Task: estimate the PBEsol result for monoclinic ZrNbRu2Si2 (Pm, #6) (at a pressure of 2 GPa).
Answer: density of states within about 0.4 eV of the Fermi level 0.618 states/eV per atom

Task: estimate the WC+SOC result for trigonal ZrWAlC (P-3m1, #164) (P3m1-ordered, unlike-pair fraction 17%).
Answer: density of states within about 0.4 eV of the Fermi level 0.394 states/eV per atom

Q: What does LDA give for orthorhombic TlIn (Imma, #74)?
A: The density of states within about 0.4 eV of the Fermi level is 0.481 states/eV per atom and the energy relative to the R-3m order is 0.784 meV/atom.

Task: estimate the SCAN result for trigonal TaW3Mo2N6 (P3m1, #156) ((0001) biaxial strain, ε = +0.8%).
Answer: density of states within about 0.4 eV of the Fermi level 0.492 states/eV per atom

Task: estimate the SCAN result for hexagonal Mo3ReS8 (P-6m2, #187).
Answer: density of states within about 0.4 eV of the Fermi level 0.237 states/eV per atom

Q: What does rSCAN give for tetragonal Ca3BiVO7 (I4mm, #107)?
A: The density of states within about 0.4 eV of the Fermi level is 0.102 states/eV per atom, the spin polarisation near the Fermi level is 49.99 % and the largest spin moment on one atom is 0.966 μB.

Task: estimate the PBE result for rhombohedral Co8Ge5Si3 (R3, #146).
Answer: density of states within about 0.4 eV of the Fermi level 0.468 states/eV per atom

Q: What does PBE give for trigonal Ti5NbC3N3 (P3m1, #156)?
A: The density of states within about 0.4 eV of the Fermi level is 0.335 states/eV per atom.